{"formula": "trigonal AlInN2", "sg": "P3m1, No. 156", "case": "neutral nitrogen interstitial, under +1.5% of biaxial strain in the (0001) plane (on the ordered crystal's own axes), 36-atom cell", "xc": "HSE03", "calculated energy of the lowest unoccupied state relative to the highest occupied state [eV]": 0.556, "M_tot per cell [Bohr magnetons]": 1, "maximum spin magnetic moment on a single atom [Bohr magnetons]": 0.286}
{"formula": "(0001) beta-Ge3N4 surface", "case": "7.8 Å film", "xc": "PBEsol", "remark": "doubtful: it includes the strain energy of another functional's geometry", "γ_surf [J/m^2]": 2.12}
{"formula": "(110) CsCl-type CoBe surface", "case": "11.0 Å film", "xc": "LDA", "magnetic moment [Bohr magnetons per atom]": 0.22}
{"formula": "orthorhombic CdCaAsI", "sg": "Pmm2, No. 25", "xc": "PBE+D3(BJ)", "mean atomic volume [A^3/atom]": 37.7}
{"formula": "(001) cubic Na3SbS4 surface", "sg": "I-43m, No. 217", "case": "10.7 Å film", "xc": "LDA", "calculated direct band gap [eV]": 1.890}
{"formula": "tetragonal AlP", "sg": "I-4m2, No. 119", "case": "neutral hydrogen in an interstitial position, under -2% of biaxial strain in the (001) plane, 32-atom cell, Al-rich", "xc": "PBEsol", "ΔEf [eV]": 1.87}
{"formula": "monoclinic MoTiZrHfSi8", "sg": "P2, No. 3", "xc": "SevenNet-0 (machine-learned potential)", "GH [GPa]": 47.50, "E_VRH [GPa]": 128.7, "maximum phonon frequency at Γ (simulation cell) [cm^-1]": 335.1, "E_mix (ref. Zr2TiMoSi8 and Hf2TiMoSi8, both P2) [meV per atom]": -0.198}
{"formula": "zinc blende CdTe", "xc": "GLLB-SC", "calculated direct band gap [eV]": 1.228, "measured": "band gap 1.5 eV (sphalerite, at Γ)"}
{"formula": "(001) MoSi2-type AlAu2 surface", "sg": "I4/mmm, No. 139", "case": "8.8 Å film", "xc": "vdW-DF-cx", "calculated energy band gap [eV]": 0.00, "measured": "bulk AlAu2 (phase not stated): band gap 0 eV (metallic, no gap)"}
{"formula": "(100) tetragonal Ga5Mo2 surface", "sg": "P4/mbm, No. 127", "case": "9.1 Å film", "xc": "LDA", "remark": "doubtful: it includes the strain energy of another functional's geometry", "γ_surf [J/m^2]": 1.77}
{"formula": "orthorhombic Hf4CN", "sg": "Cmmm, No. 65", "xc": "PBE", "mean atomic volume [A^3/atom]": 15.9}
{"formula": "InSbSTe2", "case": "2D slab", "xc": "r2SCAN+D4", "remark": "doubtful", "ionization energy [eV]": 5.83}